Calculated properties

## aqueous cleavage of the Ge-Ge bond of Ge(OGeH3)3-GeH3 (a cluster model of germanium under its native oxide) by water, associative mechanism, in pure water, 3 extra water molecules treated explicitly
PBE0-D3(BJ)/SMD//B3LYP-D4 results
remark: this method missed its lab check
free energy of the pre-reaction complex with respect to the isolated reactants at 25 °C: 8.8 kJ mol⁻¹
ΔG of the first intermediate (adduct) vs. separated reactants at 25 °C: 87.3 kJ mol⁻¹
Gibbs free energy of TS2 (Ge–Ge bond cleavage) relative to the separated reactants at 25 °C: 150.2 kJ mol⁻¹
G(INT2) − G(separated reactants) at 25 °C (bond broken, new group on the center): 130.9 kJ mol⁻¹
Gibbs free energy change at 25 °C from the separated reactants to the third transition state (2 H transfers): 134.5 kJ mol⁻¹
G(product complex) − G(separated reactants) at 25 °C: 17.8 kJ mol⁻¹

## gas-phase reaction Al(MeCp)Cl2 → AlCl2 + MeCp
a collision-limit estimate on ωB97M(2)//PBE0-D3(BJ) with Lindemann falloff results
remark: not checked against measurements
log10 of the upper-bound rate coefficient in s⁻¹ (300 °C, 100 Pa N2 buffer gas): -10.9

## wurtzite-structure AlN containing 8.33 at.% zinc and 8.33 at.% titanium relative to total cations, unstressed, one Al40Zn4Ti4N48 SQS, uniform polarity inversion across the flat-layer hexagonal state
PBEsol results
remark: the same calculation in r2SCAN+rVV10 missed its lab check; real films switch at far lower fields
intrinsic coercive field for forward switching, from the steepest slope of the energy path: 20.8 MV/cm
E_c,int from the path's maximum slope, backward direction: 20.0 MV/cm

## amorphous Ga-Zn oxide (Ga:Zn = 2:1), Ga atom (bonded to 4 O at 1.85 to 1.87 Å), defect-free, quenched sample 2
r²SCAN with semicore states results
remark: such values missed their lab check; a learned potential made the glass
⁷¹Ga quadrupole coupling constant (C_Q): 13.7 MHz

## adsorbed Ti(NH3)I2 on N/Ti-terminated TiN(100)
rev-vdW-DF2 results
d_min(Ti–N), adsorbate Ti to surface N: 1.94 angstrom
minimum Ti(ads)-Ti(surf) bond distance: 2.77 angstrom
d_min(I–Ti), adsorbate I to surface Ti: 3.03 angstrom
Ti–I bond length in the adsorbate: 2.71 angstrom
Ti–N bond length in the adsorbate: 2.26 angstrom
length of the longest N-H bond within the adsorbed species: 1.03 angstrom

## interstitial H in amorphous In-Zn oxide (In:Zn = 1:1), 162-atom sample no. 1
HISS results
remark: a learned potential made the glass; the activation energy is too high, to judge by measurements
long-range diffusion barrier relative to the most stable site, q = +1: 1.30 eV

## gaseous Ta(OEt)5, name: pentaethoxotantalum
ωB97M-V without VV10//ωB97X-D3(BJ) results
total dipole moment: 1.43 D

## Ca2Pd3Ge in R-3m
PBEsol + Boltzmann transport results
remark: the same calculation in r2SCAN missed its lab check
electrical resistivity due to phonon scattering at 673 K, current along a: 41.8 micro-ohm cm
phonon-limited electrical resistivity along c at 673 K: 19.1 micro-ohm cm
direction-averaged phonon-limited resistivity at 673 K: 29.9 micro-ohm cm

## F-terminated m-ZrO2(-111) (18.0 F nm⁻²), surface F atom (bonded to Zr; level with the surface's top heavy atom; one of 3 alike)
r²SCAN ΔSCF on r²SCAN+rVV10 geometries results
remark: its lab check passed, but had no case like this; the surface is metastable, as it has a lower form
F 1s core-electron binding energy (CEBE) relative to vacuum after calibration to a single measured line: 690.87 eV

## SrAlSi in P-6m2
PBEsol results
cell length a: 4.241 angstrom
unit-cell parameter c: 4.640 angstrom

## β-Si3N4(0001) with 6.0 NH2 and 6.0 NH per nm², gain peak (mostly the symmetric N-H stretch of hydrogen-bonded NH2 bonded to two Si) in the infrared difference spectrum (after less before, reacting groups only, field normal to the surface, 20 cm-1 line width) of the step N-MoF5* + NH3 → N-MoF4(NH2)* + HF (earlier: MoF6 binds at N-H and loses F as HF; one surface proton had also moved), 1.5 nm² cell
r²SCAN+rVV10 results
remark: not checked against measurements; the product may have lower forms
IR intensity gained per cell (single-line equivalent at equal height): 99 km/mol

## diamond (C), B_C-O_C, charge +1, atom: C with 3 C at 1.51 to 1.52 Å and 1 O at 1.63 Å, 1.6 Å from the defect
r²SCAN ΔSCF results
remark: such values missed their lab check; less sure, as charge may have moved towards the hole
C 1s core-level shift relative to the perfect crystal: 2.72 eV
screening contribution to the C 1s binding-energy shift with respect to the pristine crystal: -0.31 eV

## wurtzite-structure AlN containing 12.5 at.% calcium and 12.5 at.% germanium relative to total cations, fully relaxed, single Al36Ca6Ge6N48 SQS
LDA results
remark: not checked against measurements
cell length a: 3.170 angstrom
c lattice parameter: 5.054 angstrom

## hydroxylated wurtzite ZnO(0001), with 5.6 bridging OH per nm², after adsorbing 3.7 HF per nm², 1.08 nm² cell
HSE06//r²SCAN+rVV10 results
remark: a rebuilt layer, which a real surface needn't reach; the polar slab has an unscreened field
shift of the vacuum level from the unmodified surface, relative to the potential deep in the slab: 2.52 eV

## adsorbed AlH2Cl on Al/Ir-terminated IrAl(110)
optB88-vdW//rev-vdW-DF2 results
remark: the same calculation in rev-vdW-DF2 missed its lab check on binding energies; a bond is so stretched that an adsorbate may be little more than its pieces
harmonic Gibbs free energy of adsorption at 10 Pa and 200 °C: -2.14 eV
harmonic Gibbs free energy of adsorption at 10 Pa and 300 °C: -1.89 eV
harmonic Gibbs free energy of adsorption at 10 Pa and 400 °C: -1.65 eV

## gaseous SnF⁻, anion of: tin monofluoride
ωB97M-V//ωB97X-D3(BJ) results
multiplicity of the electronic ground state: 3

## Cu in Fm-3m, foreign Ru atom on the (100) crystal face, Ru adsorbed on the terrace of unreconstructed stepped (9 -1 1), with 11.4 Å terraces and step edges parallel to [011], one adatom every 7.6 Å along the step direction
r²SCAN+rVV10 on rescaled PBEsol geometries results
remark: relaxed with another moment than this method's
Ru magnetic moment: 2.1 Bohr magnetons

## Pt(111) without adsorbates, one impact of a neutral 4 eV Xe atom, 45° off-normal incidence, aimed along a line 1.30 Å from one top-layer Pt atom and 0.93 Å from another, substrate temperature 0 K, depths relative to the highest substrate atom, negative above it
r²SCAN molecular dynamics results
remark: one trajectory, not a mean
rise in potential energy 436.2 fs into the simulation: 0.73 eV
rise in potential energy 478.2 fs into the simulation: 0.89 eV

## rutile TiO2 with 2 Sc for Ti and 1 O vacancy in 8 formula units, lowest arrangement found, (110) film clamped to the lattice of RuO2, space group Imm2, the ideal rutile cell's axes a ≤ b
LDA results
remark: the same calculation in r2SCAN+rVV10 missed its lab check; for one orientation of the dopants; r2SCAN+rVV10 missed a lab check of how strain shifts anatase's soft mode; undoped rutile TiO2 comes out much too soft
soft phonon frequency for polarization along a: 268 cm⁻¹
soft TO mode frequency for E ∥ b: 268 cm⁻¹
polar soft-mode frequency ω_SM along c: 94 cm⁻¹
soft-mode fraction of the ionic dielectric tensor component ε_ion,aa: 0.16
relative weight of the soft mode in the phonon part of the permittivity (E ∥ b): 0.16
relative weight of the soft mode in the phonon part of the permittivity (E ∥ c): 0.15

## dissociation of adsorbed BH into adsorbed B and H on Ir(211) with 14.6 preadsorbed F atoms per nm², cell cross-section 1.09 nm^2
RPBE//rev-vdW-DF2 results
remark: the layer rearranges into a higher form than its reference, and a lower one may exist; the layer has a lower arrangement that the search missed; the layer rearranges into a lower form than its reference; the top lies below the separated reactants or products
activation energy from the adsorbed reactant: 0.07 eV

## reaction Pd(OH)(g) + e⁻ → Pd⁺(g) + OH⁻(g) + e⁻
ωB97M-V//ωB97X-D3(BJ) results
remark: not checked against measurements
minimum energy thermochemically required for the reaction at 0 K: 8.76 eV

## wurtzite GaN, Mg_Ga-H_i, charge 0, atom: N with 1 H at 1.03 Å, 3 Ga at 2.02 to 2.03 Å and 1 Mg at 2.16 Å, 1.0 Å from the defect
r²SCAN ΔSCF results
remark: such values missed their lab check
N 1s core-level shift relative to the perfect crystal: 1.12 eV
initial-state component of the nitrogen 1s XPS chemical shift, referenced to the defect-free host: 0.72 eV
screening contribution to the N 1s binding-energy shift with respect to the pristine crystal: 0.40 eV

## amorphous In-Ga-Zn oxide (In:Ga:Zn = 10:1:1), O atom (neighbours Zn at 1.95 Å (which has 4 O), In at 2.13 Å (4 O), In at 2.17 Å (5 O), In at 2.29 Å (5 O); 2.46 Å from the defect) at an O vacancy holding one H (charge +1; as H on metal; the missing O was bonded to 3 In; nearest metals In at 1.8 Å, In at 2.2 Å, In at 2.3 Å, In at 3.2 Å and In at 3.6 Å)
r2SCAN results
remark: not checked against measurements; a learned potential made the glass; without the cell's charged background, about 0.2 eV higher per unit of positive charge; with the core hole its sign may differ
initial-state O 1s core-level binding energy shift relative to the O average in the defect-free film: 0.55 eV
initial-state O 1s core-level shift (CLS) from the same atom's binding energy in the pristine structure: 0.49 eV

## MoH(cyclo[CCHCHCHCH])(CO)3 adsorbed on Mo(110)
rev-vdW-DF2 results
remark: some starts fell apart, so it may be short-lived
net Bader charge of the adsorbate: -2.96 e
ΔΦ_ads at an area of 1.75 nm² per adsorbate: -0.02 eV
highest adsorbate normal-mode frequency (harmonic approximation): 3114 cm⁻¹